Simulation summary

Formula  Space group  Case  Method  Remark  Total-energy difference E − E_P4/nbm [meV atom⁻¹]
ordered Hf$_{0.5}$Ti$_{0.5}$O$_{2}$  P4/nbm  geometry optimized from the Pban phase  DFT (PBE)  doubtful: it includes the strain energy of another functional's geometry  -0.010
ordered Hf$_{0.5}$Zr$_{0.5}$O$_{2}$  Pban  -  DFT (PBE)  -  -13.38